Q: What does GGA-PBEsol give for a (0001) surface slab of silica (SiO₂) (thickness ≈ 7 Å, S substituted for the outermost O)?
A: The electron affinity (EA) is 4.36 eV.

Q: What does rev-vdW-DF2 give for Re substituting for Mo (Re_Mo) (site 1 of 3) in WMo₃S₅Se₃ [Cm] (1-in-6 replacement) (remark: doubtful: it includes the strain energy of another functional's geometry)?
A: The substitutional energy is 1.82 eV.

Q: What does GGA-PBEsol give for Cu₂Ti₃CrS₈ [R3̄m] (remark: doubtful)?
A: The D(E) averaged from about 0.4 eV below to about 0.4 eV above E_F is 0.349 states/eV per atom and the electron spin polarization in an energy window around E_F is -4.48 %.

Q: What does GGA-PBEsol give for a (100)-oriented surface of Ni₂TlSe₂ [I4/mmm] (7.6 Å thick film)?
A: The work function φ is 4.48 eV.

Task: estimate the PET-MAD-S 1.6 (machine-learned potential) result for AuPb₂Sn₂ [Aea2] (remark: without LO-TO splitting).
Answer: maximum zone-center phonon frequency (no LO-TO splitting) 129 cm-1

Task: estimate the PBE+D3(BJ) result for a (100)-oriented surface of Sn₃Si₂CGe₄ [Imm2] (4.0 Å thick film).
Answer: ionization potential 4.51 eV

Task: estimate the HSE06@PBE result for Hg substituting for Cd (Hg_Cd) (site 3 of 4) in MgCd₄ZnS₆ [P3m1] (1-in-16 replacement).
Answer: calculated largest gap near E_F 2.340 eV and calculated ε(lowest unoccupied) − ε(highest occupied) 2.340 eV

Q: What does revPBE give for WTi₃O₈ [C222]?
A: The calculated energy gap is 0.00 eV.

Q: What does GGA-PBEsol give for a (112̄0)-oriented surface of CoCu [P6̄m2] (7.4 Å thick film)?
A: The mean nearest-neighbour distance is 2.358 Å, the slab thickness between the outermost nuclei is 6.121 Å and the shortest interatomic distance is 2.291 Å.

Task: estimate the r2SCAN meta-GGA result for Zn₅CdS₂Se₄ [R3].
Answer: ΔE_f -0.85 eV/atom

Task: estimate the r2SCAN meta-GGA result for a (100)-oriented surface of Ga₃As₂Bi [I4̄m2] (8.5 Å thick film).
Answer: ionization potential 4.52 eV

Q: What does GGA-PBE give for Sc2CO [P-6m2]?
A: The length of lattice vector a is 3.812 Å and the lattice constant c is 4.513 Å.

Task: estimate the DFT-LDA result for a (112̄0)-oriented surface of BaAgAs [P6₃/mmc] (11.4 Å thick film).
Answer: work function φ 3.75 eV

Task: estimate the GFN1-xTB (tight binding) result for SnGe₃Si₈ [C2].
Answer: speed of sound (longitudinal, polycrystalline) 6.293 km s⁻¹, polycrystalline shear wave velocity 3.422 km s⁻¹ and Debye temperature from elastic wave velocities 398.4 K

Task: estimate the HSE03 result for trigonal lithium hexafluorozirconate.
Answer: calculated largest gap near E_F 8.756 eV and calculated ε(lowest unoccupied) − ε(highest occupied) 8.756 eV

Q: What does rVV10 give for a two-dimensional crystal of NbMoS₄ [Cm] (2 layers thick)?
A: The work function φ is 6.20 eV.

Task: estimate the HSE06+D3(BJ) result for a sheet of BiSbSe3 [R3m] (1 layer) (remark: doubtful).
Answer: ionization potential 6.10 eV

Q: What does revPBE give for the (010) surface of Ca2CuO3 [Immm] (7.6 Å film) (remark: doubtful: it includes the strain energy of another functional's geometry)?
A: The γ_surf is 1.00 J/m^2.

Q: What does WC give for In substituting for Si (In_Si) in epsilon-cobalt monosilicide (1-in-16 replacement) (remark: doubtful: it includes the strain energy of another functional's geometry)?
A: The substitutional energy is 2.95 eV.

Task: estimate the HSE06@PBE result for a (110)-oriented surface of rock-salt sodium bromide [Fm3̄m] (12.5 Å thick film).
Answer: calculated energy gap 4.80 eV
In experiments on bulk NaBr (NaCl structure, Fm-3m), the band gap is 7.5 eV.

Task: estimate the LAK result for ZrTi [C2/m] (remark: doubtful: it includes the strain energy of another functional's geometry).
Answer: mixing energy relative to Zr and Ti in the P63/mmc structure 69.96 meV atom⁻¹

Q: What does GGA-PBEsol give for a neutral Al vacancy in Sc2GaAlO6 [R3] (40-atom cell, from the pure elements)?
A: The ΔE_f is 12.57 eV.

Task: estimate the MACE-MPA-0 (machine-learned potential) result for titanium orthosilicate (TiSiO₄) [Cmmm].
Answer: B_0 248 GPa

Q: What does DFT-LDA give for a two-dimensional crystal of PbCdTe₂ [R3m] (number of layers: 1)?
A: The cleavage energy is 0.22 J/m^2.

Q: What does PET-MAD-S 1.6 (machine-learned potential) give for a (100)-oriented surface of WMoGe₂Si₂ [C2/m] (8.1 Å thick film)?
A: The γ_surf is 1.64 J/m^2.

Task: estimate the GGA-PBEsol result for a (010)-oriented surface of Sb₂SSeTe [P2₁/m] (8.1 Å thick film).
Answer: electron affinity (EA) 3.84 eV

Q: What does r2SCAN meta-GGA give for ordered NbAs₀.₇₅P₀.₂₅ [Cm]?
A: The V/N is 17.2 Å³/atom.

Q: What does vdW-DF-C09 give for TiWCo₄ [P6̄m2]?
A: The D(E) averaged from about 0.4 eV below to about 0.4 eV above E_F is 1.513 states/eV per atom, the electron spin polarization in an energy window around E_F is -4.30 % and the largest atomic spin magnetic moment is 0.692 μB.

Task: estimate the GGA-PBEsol result for CoRu [P4/mmm].
Answer: D(E) averaged from about 0.2 eV below to about 0.2 eV above E_F 1.392 states/eV per atom, ⟨v_F⟩ 4.022 10⁵ m/s and electron spin polarization in an energy window around E_F 14.50 %

Task: estimate the PET-OMat-S (machine-learned potential) result for neutral antisite Sb on the P sublattice (Sb_P) in ordered InP₀.₅Sb₀.₅ [P3m1] (36-atom supercell, referenced to the pure elements).
Answer: ΔE_f 0.05 eV

Task: estimate the HSE06 hybrid DFT result for a (110)-oriented surface of half-Heusler yttrium platinum bismuthide (11.9 Å thick film) (remark: doubtful: the step to a band edge, which was taken from another method's bands, may not hold here).
Answer: electron affinity (EA) 3.66 eV

Q: What does GGA-PBE give for F substituting for C in Zr3CN [R3c] (1 in 6)?
A: The D(E) averaged from about 0.4 eV below to about 0.4 eV above E_F is 0.569 states/eV per atom.